First-principles data

formula, system, theory, remark, result
amorphous Al2O3 with 7.2 OH per nm², "reaction [C4H9O3P]H* + MoF6 → [C4H9O3P]MoF5* + HF at a full inhibitor layer of butylphosphonic acid (bound by BuPO3H2 + OH* → PC4H10O3* + H2O; 5.4 per nm²), 1.11 nm² cell, gas at 10 Pa", transition-state theory on r2SCAN+rVV10, not checked against measurements; one patch of a glass that a learned potential made; the reference layer relaxed to a lower form; the slab has a lower form; with estimated vibrations, "Arrhenius activation energy of the surface reaction starting from the adsorbed state at 400 °C 1.33 eV; log₁₀ of the Arrhenius prefactor for the surface reaction starting from the adsorbed state, in s⁻¹, at 400 °C 11.1; log10(k/s⁻¹) from the adsorbed state at 400 °C 1.1; decadic logarithm of the reverse reaction rate constant, k in s⁻¹, at 400 °C 7.9; log10 of the reaction probability at 400 °C -12.4"
"methylated amorphous SiO2 (a model of SiOCH), with 2.8 Si-CH3 and 1.4 OH per nm²", "reaction C4H10O3P* + H2O → BuPO3H2 + OH* at a full inhibitor layer of butylphosphonic acid (bound by BuPO3H2 + OH* → PC4H10O3* + H2O; 0.7 per nm²), 1.45 nm² cell, gas at 10 Pa", transition-state theory on HSE06-D3(BJ)//r2SCAN+rVV10, r2SCAN+rVV10 missed its lab check on layers' densities and losses; one patch of a glass that a learned potential made; the products lie above the transition state; the saddle covers only an earlier part of the step; the slab may have a lower form, Arrhenius activation energy of the surface reaction starting from the adsorbed state at 250 °C 0.67 eV; log10(k/s⁻¹) from the adsorbed state at 250 °C 5.5; log10 of the reaction probability at 250 °C -6.4
bare W(110) slab, "reaction Mo(cht)(CO)3 → Mo(cht)(CO)2* + CO* (Mo(cht)(CO)3 = tricarbonyl(cycloheptatriene)molybdenum) at a full inhibitor layer of bis(dimethylamino)dimethylsilane (bound by SiMe2(NMe2)2 → SiC4H12N* + C2H6N*; 1.3 per nm²), surface cell area 1.48 nm², p = 10 Pa", transition-state theory on r2SCAN+rVV10, "not checked against measurements; from a constrained structure, not a true saddle; the inhibitors move aside, over an unknown barrier; the rate leaves out the wait in a deeper state, so may be far too fast; the top may be a constrained point on the way into the layer; with estimated vibrations", "Arrhenius activation energy of the surface reaction starting from the adsorbed state at 250 °C 1.17 eV; log₁₀ of the Arrhenius prefactor for the surface reaction starting from the adsorbed state, in s⁻¹, at 250 °C 9.3; log10(k/s⁻¹) from the adsorbed state at 250 °C -2.0; log10 of the reaction probability at 250 °C -15.0"
amorphous Si3N4 with 4.3 NH2 and 4.3 NH per nm², "reaction N-H* + RuCp2 → N-Ru(C5H5)* + CpH (RuCp2 = bis(cyclopentadienyl)ruthenium), 1.16 nm² cell, gas at 10 Pa", transition-state theory on HSE06-D3(BJ)//r2SCAN+rVV10, r2SCAN+rVV10 missed its lab check on sticking probabilities; its edge-sharing tetrahedra may be unusually reactive; one patch of a glass that a learned potential made; the slab has a lower form, "Arrhenius activation energy of the surface reaction starting from the adsorbed state at 250 °C 2.61 eV; log10(k/s⁻¹) from the adsorbed state at 250 °C -13.2; decadic logarithm of the reverse reaction rate constant, k in s⁻¹, at 250 °C 7.3; log10 of the reaction probability at 250 °C -22.2"
amorphous HfO₂ with 6.7 OH/nm², "reaction O-H* + Hf(NMe2)4 → O-Hf(NMe2)3* + HNMe2 (Hf(NMe2)4 = tetrakis(dimethylamido)hafnium) at a full inhibitor layer of 2,2,6,6-tetramethyl-3,5-heptanedione (enol) (bound by Hthd + OH* → C11H19O2* + H2O; 1.7 per nm²), surface cell area 1.19 nm², p = 10 Pa", transition-state theory on HSE06-D3(BJ)//r2SCAN+rVV10, "not checked against measurements; a surface atom is drawn up, over an unknown barrier; an unconfirmed saddle; one patch of a glass that a learned potential made; with estimated vibrations", "Arrhenius activation energy of the surface reaction starting from the adsorbed state at 250 °C 1.89 eV; log10(k/s⁻¹) from the adsorbed state at 250 °C -8.3; decadic logarithm of the reverse reaction rate constant, k in s⁻¹, at 250 °C 9.3; log10 of the reaction probability at 250 °C -21.8"
bare Mo(110) slab, "reaction Mo(CO)6 → Mo(CO)5* + CO* at a full inhibitor layer of 1,2,4-triazole (bound by triazole → C2H3N3*; 2.6 per nm²), surface cell area 1.54 nm², p = 10 Pa", transition-state theory on r2SCAN+rVV10, "not checked against measurements; from a constrained structure, not a true saddle; the inhibitors move aside, over an unknown barrier; the top may be a constrained point on the way into the layer; with estimated vibrations", "Arrhenius activation energy of the surface reaction starting from the adsorbed state at 250 °C 0.08 eV; log₁₀ of the Arrhenius prefactor for the surface reaction starting from the adsorbed state, in s⁻¹, at 250 °C 10.8; log10(k/s⁻¹) from the adsorbed state at 250 °C 10.0; log10 of the reaction probability at 250 °C -1.4"
clean TiN(100) surface, "reaction [C6H5N]H* + Mo(NtBu)2(NMe2)2 → [C6H5N]Mo(NtBu)2(NMe2)* + HNMe2 (Mo(NtBu)2(NMe2)2 = bis(tert-butylimido)bis(dimethylamido)molybdenum) at a full inhibitor layer of aniline (bound by aniline → C6H6N* + ½ H2; 4.5 per nm²), less one molecule per cell,, surface cell area 1.78 nm², p = 10 Pa", transition-state theory on r2SCAN+rVV10, not checked against measurements; an unconfirmed saddle; with estimated vibrations, "Arrhenius activation energy of the surface reaction starting from the adsorbed state at 250 °C 1.39 eV; log₁₀ of the Arrhenius prefactor for the surface reaction starting from the adsorbed state, in s⁻¹, at 250 °C 8.6; log10(k/s⁻¹) from the adsorbed state at 250 °C -4.8; log10 of the reaction probability at 250 °C -21.5"
bare Cu(111), "reaction RuO4 → RuO3* + O* at a full inhibitor layer of trichloro(propyl)silane (bound by Si(nPr)Cl3 → SiC3H7Cl2* + Cl*; 2.0 per nm²), 1.48 nm² cell, gas at 10 Pa", transition-state theory on r2SCAN+rVV10, "not checked against measurements; from a constrained structure, not a true saddle; the inhibitors move aside, over an unknown barrier; the rate leaves out the wait in a deeper state, so may be far too fast; the top may be a constrained point on the way into the layer; with estimated vibrations", "Arrhenius activation energy of the surface reaction starting from the adsorbed state at 250 °C 0.30 eV; log₁₀ of the Arrhenius prefactor for the surface reaction starting from the adsorbed state, in s⁻¹, at 250 °C 12.1; log10(k/s⁻¹) from the adsorbed state at 250 °C 9.2; decadic logarithm of the reverse reaction rate constant, k in s⁻¹, at 250 °C -23.1; log10 of the reaction probability at 250 °C -0.8"
amorphous Ta₂O₅ with 4.7 OH/nm², "reaction O-H* + HfCl4 → O-HfCl3* + HCl at a full inhibitor layer of trimethoxy(propyl)silane (bound by Si(nPr)(OMe)3 + H* → SiC5H13O2* + CH4O; 1.6 per nm²), surface cell area 1.27 nm², p = 10 Pa", transition-state theory on HSE06-D3(BJ)//r2SCAN+rVV10, not checked against measurements; one patch of a glass that a learned potential made; the slab has a lower form; with estimated vibrations, "Arrhenius activation energy of the surface reaction starting from the adsorbed state at 250 °C 0.77 eV; log10(k/s⁻¹) from the adsorbed state at 250 °C 5.7; decadic logarithm of the reverse reaction rate constant, k in s⁻¹, at 250 °C 9.5; Arrhenius-form activation energy for release of the gaseous product from the surface at 250 °C 0.37 eV; log10 k_des (k_des in s⁻¹) for the gaseous product at 250 °C 11.9; log10 of the reaction probability at 250 °C 0.0"
bare Ru(0001) slab, "reaction RuO4 → RuO3* + O* at a full inhibitor layer of 3-hexyne (bound by hexyne → C6H9* + ½ H2; 3.2 per nm²), surface cell area 1.57 nm², p = 10 Pa", transition-state theory on r2SCAN+rVV10, "not checked against measurements; from a constrained structure, not a true saddle; the adsorbed precursor is ionized, so this holds only at about one per cell; the top may be a constrained point on the way into the layer; with estimated vibrations", "Arrhenius activation energy of the surface reaction starting from the adsorbed state at 250 °C 0.05 eV; log₁₀ of the Arrhenius prefactor for the surface reaction starting from the adsorbed state, in s⁻¹, at 250 °C 11.7; log10(k/s⁻¹) from the adsorbed state at 250 °C 11.1"
hydroxylated m-ZrO₂(-111) slab carrying 4.5 bridging OH per nm², "reaction Ru(tmm)(CO)3 → Ru(tmm)(CO)2* + CO (Ru(tmm)(CO)3 = tricarbonyl(trimethylenemethane)ruthenium) at a full inhibitor layer of aniline (bound by aniline + OH* → C6H6N* + H2O; 2.3 per nm²), less one molecule per cell,, surface cell area 1.33 nm², p = 10 Pa", transition-state theory on ωB97M-V//r2SCAN+rVV10, not checked against measurements; an unconfirmed saddle; with estimated vibrations, "Arrhenius activation energy of the surface reaction starting from the adsorbed state at 250 °C 1.82 eV; log10(k/s⁻¹) from the adsorbed state at 250 °C -4.5; decadic logarithm of the reverse reaction rate constant, k in s⁻¹, at 250 °C 6.6; log10 of the reaction probability at 250 °C -11.5"
"amorphous Si₂N₂O with surface coverages of 1.7 nm⁻² for NH₂, 3.4 nm⁻² for OH and 3.4 nm⁻² for NH", "reaction N-H* + PCl3 → N-PCl2* + HCl, surface cell area 1.18 nm², p = 10 Pa", transition-state theory on ωB97M-V//r2SCAN+rVV10, r2SCAN+rVV10 missed its lab check on sticking probabilities; its edge-sharing tetrahedra may be unusually reactive; one patch of a glass that a learned potential made; the saddle covers only part of the step; the slab has a lower form, Arrhenius activation energy of the surface reaction starting from the adsorbed state at 250 °C 1.11 eV; log10(k/s⁻¹) from the adsorbed state at 250 °C 0.4; log10 of the reaction probability at 250 °C -11.3